Calculated properties

| compound | system | method | remark | result |
|---|---|---|---|---|
| amorphous In-Ga-Zn-O (In:Ga:Zn = 4:1:1) | In atom (neighbours O at 2.07, 2.09, 2.18 and 2.31 Å; H at 1.91 Å; nearest metal In at 3.33 Å; 1.91 Å from the defect) at interstitial H (charge -1; as H on metal; nearest metals In at 1.9 Å, In at 2.0 Å, Ga at 2.8 Å, In at 3.0 Å and In at 3.1 Å) | LAK ΔSCF on r2SCAN geometries | not checked against measurements; a learned potential made the glass; usually not the lowest form at this charge; without the cell's charged background, about 0.2 eV higher per unit of positive charge | In 3d core-level binding energy shift relative to the In average in the defect-free film -0.25 eV |
| an O vacancy in a stack of amorphous SiO2 between TaN(001) electrodes with 4.0 more O per nm² | 7.6 Å from the electrode's outer plane at interface 1, in the amorphous SiO2, at a site bonded to 2 Si, 8.0×10¹³ per cm² | r2SCAN meta-GGA | one site in one model | charge state of the defect when the electrode sets the Fermi level 0.00 e; number of electrons donated to the metal gate by the defect, Bader partitioning 0.01; nearest Si-Si distance spanning the vacancy 2.56 Å |